First-principles data

When YBiO<sub>2</sub>F<sub>2</sub> (P-4m2, #115) is calculated with DFT (r2SCAN), the shear modulus is 43.4 GPa, the Young's modulus is 117 GPa, the Poisson ratio is 0.35, the density is 7.25 g/cm³, the hydrostatic bulk modulus is 132 GPa and the universal anisotropy index is 1.5.